First-principles data

Q: What does DFT (r2SCAN) give for missing oxygen atom in a low-density amorphous InGaZnO4 network of 4.75 g/cm³ (average over samples, Fermi energy at the conduction band bottom, with respect to ½O2) (remark: a learned potential made the glass; not checked against measurements)?
A: The E_f + Em (lowest formation energy, long-range migration barrier), q = +2 is 4.09 eV.

Q: What does CCSD(T)//ωB97X-D3(BJ) give for gaseous Al(OH)3 (name: trihydroxoaluminium) (remark: not checked against measurements; the ion is at best metastable)?
A: The AEA is 0.02 eV and the E(neutral) − E(anion) at the anion's equilibrium geometry is 0.92 eV.

Q: What does RPBE on rescaled rev-vdW-DF2 geometries give for Rh in place of one Al atom 2.3 Å below the Al-terminated θ-CuAl2(001) surface (remark: the same calculation in rev-vdW-DF2 missed its lab check on pure metals)?
A: The substitution energy of Rh for Al relative to bulk Rh and bulk Al is -0.90 eV and the energy change on moving the impurity to this site from an equivalent site 4.7 Å below the surface is -0.01 eV.

Q: What does r2SCAN+rVV10 give for a 5-atom Cu cluster on monolayer WS2 (lowest form found, unreacted with the surface) (remark: this method missed its lab check)?
A: The binding energy per atom relative to isolated adatoms (positive = bound) is 1.00 eV, the energy required to detach a single atom from the cluster onto the bare surface as an isolated adatom is 1.52 eV, the formation energy per metal atom (reference: bulk metal) is 1.69 eV, the per-atom atomization energy of the supported cluster, to free atoms and the bare surface is 2.44 eV and the ΔE of fission into supported clusters of size 3 and 2 is 2.11 eV.

Task: estimate the transition-state theory on rev-vdW-DF2//r2SCAN+rVV10 result for the reaction Ge2H6(g) → Ge2H5* + H* (dissociative adsorption) at the two atoms of one dimer (bare Ge and bare Ge) on clean Si(001)-(2×1) (A = 2.36 nm² per surface cell) (remark: r2SCAN+rVV10 missed its lab check on barriers; a barrierless path may exist).
Answer: log10(k/s⁻¹) from the adsorbed state at 800 °C 9.2 and log10(k/s⁻¹) from the adsorbed state at 1000 °C 9.6

Q: What does TASK give for V_O–N complex near the a-Al2O3/a-InGaZn4O7 interface (0.1 Å into the a-Al2O3 from interface 1) (remark: one site in one model; a metastable level in HSE06; the glass itself may hold the carrier; the same calculation in HSE06 missed its lab check)?
A: The Fermi level above the amorphous InGaZn4O7 VBM at which charge states +1 and 0 have equal formation energy is 0.83 eV and the Fermi level above the amorphous InGaZn4O7 VBM at which charge states 0 and -1 have equal formation energy is 0.47 eV.

Q: What does a collision-limit estimate on PBE0-D3(BJ) give for the gas-phase reaction ZnMe(NHMe) → ZnMe + NHMe (remark: not checked against measurements)?
A: The upper limit of log10 k∞ (k∞ in s⁻¹) at 200 °C is -15.6, the upper limit of log10 k∞ (k∞ in s⁻¹) at 300 °C is -9.8 and the upper limit of log10 k∞ (k∞ in s⁻¹) at 400 °C is -5.7.

Task: estimate the r2SCAN-D4//ωB97X-D3(BJ) result for dissociative electron ionisation of an isolated Si2H5Cl molecule into SiH3SiHCl⁺, atomic hydrogen and 2 outgoing electrons (parent molecule: chlorodisilane) (remark: not checked against measurements).
Answer: 0 K thermochemical limit for the reaction 11.11 eV

Task: estimate the PBEsol + Boltzmann transport result for face-centered cubic Pb (remark: the lattice has imaginary phonons at 295 K in one or more functionals).
Answer: ρph(295 K) 11.0 μΩ-cm, ρph(373 K) 13.9 μΩ-cm and ρph(673 K) 25.2 μΩ-cm

Task: estimate the rev-vdW-DF2 result for the reaction Al(CH3)3Cl* → Al(CH3)2Cl* + CH3* on Rh(211) (remark: this method missed its lab check; a pose with a barely broken bond is lower).
Answer: activation energy (Ea) relative to the adsorbed reactant state 0.03 eV

Task: estimate the hybrid DFT (HSE06) result for Br at the As position in zinc-blende AlAs [F-43m, No. 216] (remark: a charge may not be stable).
Answer: (+2/+1) defect level above the top of the valence band 1.63 eV, (+2/+1) defect level below the bottom of the conduction band 0.46 eV, (+1/0) defect level above the top of the valence band 1.82 eV and (+1/0) defect level below the bottom of the conduction band 0.27 eV

Q: What does r2SCAN+rVV10 give for Al-doped monoclinic Hf0.5Zr0.5O2 (P21/c) with Al on 6.25% of cation sites and charge-compensating vacancies on 1.56% of O sites (coherent with the (001) plane of the polar phase at +3% biaxial strain, in its own most stable orientation, one SQS supercell (Hf15Zr15Al2O63))?
A: The O effective coordination number is 3.3 and the mean bond distance of O to its bonded neighbours is 2.116 angstrom.

Q: What does PBE0-D3(BJ) on r2SCAN+rVV10 geometries give for the reaction Hf-O + H2O → Hf-OH + H-O of one molecule with one Hf-O bond in glassy HfO2 (one bond selected for low TS and product energies, r = 1.92 Å, CN(attacked Hf) = 7 O, CN(leaving O) = 2 Hf, angle at the leaving atom 113°) (remark: barely checked against measurements; a learned potential made the glass; other bonds change too; probably about 0.2 eV too low, to judge by coupled cluster on molecules; the search is unsure in glasses with a metal; the attacked bond doesn't fully break)?
A: The TS energy (relative to the isolated molecule and bare glass) is -0.99 eV and the reaction barrier measured from the molecule's most stable state beside the bond is 0.20 eV.

Q: What does r2SCAN+rVV10 give for tetragonal (P42/nmc) HfO2 with Yb on 12.5% of the cation sites and compensating vacancies on 3.12% of the O sites (stress-free, one quasi-random Hf28Yb4O62 cell) (remark: not checked against measurements; the tetragonal cell is distorted, and is tetragonal only on average; the cell is held, and may deform if free; the atoms moved further after the cell was relaxed, which leaves some stress; nearer to cubic than to tetragonal)?
A: The average ion-clamped dielectric constant ε∞ is 4.64.

Task: estimate the ωB97M(2)//PBE0-D3(BJ) result for the gas-phase reaction ZnI2 + H2S → ZnI(SH) + HI (remark: not checked against measurements).
Answer: heat of reaction at 298 K (ΔH, negative if exothermic) 59.2 kJ/mol

Task: estimate the r2SCAN+rVV10 result for the reaction Ru(chd)(CO)3 → RuC8H7O2* + H* + CO* (in which further bonds part too; Ru(chd)(CO)3 = tricarbonyl(1,3-cyclohexadiene)ruthenium) on clean (111) surface of copper (A = 0.88 nm² per cell).
Answer: dTS(C–H) of the bond cleaved in the reaction 1.79 angstrom and lower bound on the imaginary frequency of the transition state 669 cm-1

Q: What does rev-vdW-DF2 give for (CH3)2NNH2* → N(CH3)2* + NH2* on Ir(111) precovered with 11.6 F atoms/nm² (in-plane cell area 1.03 nm²) (remark: this method missed its lab check on clean surfaces' barriers; any barrier to entering the layer is left out)?
A: The Ea,app (from the gas-phase reactant) is -3.11 eV.

Q: What does ωB97X-D3(BJ) give for gaseous ZrF(OH)2⁻ (singlet, anion of: fluorodihydroxozirconium)?
A: The Hirshfeld partial charge on zirconium is 0.02 e, the Hirshfeld partial charge on fluorine is -0.35 e, the minimum Hirshfeld charge of any OH ligand is -0.36 e and the maximum OH ligand charge (Hirshfeld) is -0.31 e.

Task: estimate the DFT (r2SCAN) result for Y at the Ga position in hexagonal GaN (neutral charge state).
Answer: separation between the yttrium atom and each of its 3 nearest nitrogen atoms 2.18 angstrom, radial force constant kr between Y and each of its 3 nearest N neighbours 10.8 eV/Å², 4th shortest Y–N interatomic distance 2.20 angstrom and bond-stretching force constant k between Y and its 4th closest N atom 9.4 eV/Å²

Q: What does r2SCAN+rVV10//rev-vdW-DF2 give for an adsorption layer of NO on the (10-11) facet of hexagonal MoSi2 with silicon termination (in-plane cell area 1.07 nm²) (remark: not checked against measurements; at best metastable in rev-vdW-DF2; may be too high, as it was run without spin)?
A: The mean adsorption energy per adsorbate at 0.9 per nm² (negative values mean binding) is -2.62 eV.

Task: estimate the harmonic transition-state theory on rev-vdW-DF2 result for the reaction NH2NH* → NH2* + NH* on Ru(10-15) (remark: this method missed its lab check on barriers).
Answer: lg(k_fwd/s⁻¹) at 200 °C 8.0, lg(k_fwd/s⁻¹) at 300 °C 9.0, lg(k_fwd/s⁻¹) at 400 °C 9.7 and log10 of the reverse reaction rate per site in s⁻¹ at unit coverages and 300 °C -9.2

Task: estimate the r2SCAN+rVV10 result for RuO4 adsorbed on a full inhibitor layer of HCOOH (bound by HCOOH + NH2* → CHO2* + NH3; 4.3 per nm²) on amorphous Si3N4, surface groups: 4.3 NH2/nm² + 4.3 NH/nm² (A = 1.16 nm² per cell) (remark: not checked against measurements; one patch of a glass that a learned potential made; the slab has a lower form).
Answer: ΔE_ads for the molecularly adsorbed state (negative = stable) -0.53 eV

Task: estimate the DD-PBE0 on HSE06 geometries result for substitutional N in diamond-cubic Ge (at the measured lattice, charge 0, spin 1/2, about C3v symmetry, nucleus: Ge with 4 Ge at 2.44 to 2.49 Å, 2.49 Å from the atom with the most spin, mean of 6 alike) (remark: probably depends on the cell's size; sensitive to the k-mesh; rough, as it's sensitive to the k-mesh; the isotropic part lacks core polarization).
Answer: isotropic hyperfine coupling A_iso of the ⁷³Ge nucleus -8.16 MHz and ⁷³Ge anisotropic hf coupling A_aniso (A∥ = A_iso + 2A_aniso) -0.57 MHz

Task: estimate the PBEsol on rescaled r2SCAN geometries result for MoP [P-6m2].
Answer: ΔEf -0.76 eV/atom

Q: What does transition-state theory on rev-vdW-DF2//r2SCAN+rVV10 give for the reaction O-H* + O-SiH2(NEt2)* → (O)2SiH2* + HNEt2 (later ligand exchange; following O-H* + SiH2(NEt2)2 → O-SiH2(NEt2)* + HNEt2; the grafted Si is bonded to one O of the surface) on hydroxylated α-Al2O3(0001), with 15.3 bridging OH per nm² (1.37 nm² cell) (remark: r2SCAN+rVV10 missed its lab check on barriers; a higher saddle may lie on the way)?
A: The log10 of k in 1/s for the activated step at a temperature of 100 °C is 3.3, the log10 of k in 1/s for the activated step at a temperature of 200 °C is 5.1, the log10 of k in 1/s for the activated step at a temperature of 300 °C is 6.4 and the log10 of k in 1/s for the activated step at a temperature of 400 °C is 7.2.

Q: What does LAK on r2SCAN geometries give for a Ga atom (bonded to 5 O; to 4 O without the defect; 3.89 Å from the defect) at an O vacancy holding one H (charge -1; as H on metal; the missing O was bonded to 3 Ga; nearest metals Ga at 2.1 Å, Ga at 2.2 Å, Ga at 2.3 Å, Ga at 3.1 Å and Ga at 3.7 Å) in non-crystalline In-Ga oxide of metal composition In:Ga = 1:5 (remark: such values missed their lab check; a learned potential made the glass; metals trap two of the electrons, and in HSE06 such forms are almost never as stable as charge +1; includes a lasting rearrangement of the glass)?
A: The ⁷¹Ga NMR quadrupolar coupling parameter C_Q is 24.2 MHz.

Q: What does DD-r2SCAN give for a Sb–vacancy defect pair (Sb_Si–V_Si) in Si-I (N↑ − N↓ equivalent to 0 μB at q = +1 and 1 μB at q = 0) (remark: the spin is unsure; such barriers missed their lab check, and real ones can be far lower)?
A: The classical hole trapping barrier from configuration-coordinate potential energy curves, defect charge 0 before capture is 0.01 eV and the hole capture barrier from Marcus theory (initial charge state 0) is 0.01 eV.

Task: estimate the r2SCAN-D4//rev-vdW-DF2 result for solid Mo(C11H19N2)2(NtBu)O (C11H19N2 has SMILES CC(C)(C)c1cc(C(C)(C)C)[n-]n1) (molecular solid, space group: P-1, formula units per primitive cell: 2) (remark: the same calculation in rev-vdW-DF2 missed its lab check on differences between like compounds).
Answer: sublimation energy excluding zero-point and thermal contributions 138.7 kJ/mol, latent heat of sublimation at 298 K, estimated by subtracting 2RT from the static energy 133.7 kJ/mol and DFT-D4 dispersion term in the electronic sublimation energy 104.0 kJ/mol

Q: What does rev-vdW-DF2 give for 2-atom Au cluster supported on α-cristobalite SiO2(101) with a single-silanol density of 4.9 nm⁻² (prior to any reaction with the substrate) (remark: the same calculation in r2SCAN+rVV10 missed its lab check; may include a change of the surface itself; the flat form isn't level)?
A: The energy of the heaped or upright form less the flat-lying form is -0.18 eV.

Q: What does r2SCAN+rVV10//rev-vdW-DF2 give for SiBr2(CH3)2 adsorbed on Mo(110) (remark: the same calculation in rev-vdW-DF2 missed its lab check on binding energies)?
A: The ΔG_ads (harmonic approximation, 200 °C, 10 Pa) is 0.20 eV, the ΔG_ads (harmonic approximation, 300 °C, 10 Pa) is 0.45 eV and the ΔG_ads (harmonic approximation, 400 °C, 10 Pa) is 0.70 eV.

Task: estimate the r2SCAN-D4//ωB97X-D3(BJ) result for the gas-phase addition WOCl4 + HCl → W(OH)Cl5 (remark: not checked against measurements).
Answer: enthalpy of the singlet transition state relative to the separated reactants at 298 K 66.3 kJ/mol

Task: estimate the r2SCAN-D4//ωB97X-D3(BJ) result for the reaction IrOI(g) + e⁻ → IrO⁺(g) + I⁻(g) + e⁻ (remark: not checked against measurements; a ground state's spin is unsure).
Answer: 0 K thermochemical limit for the reaction 9.24 eV